Calculated properties

r²SCAN run on CsInP2O7 (P21/c) finished: static k value = 7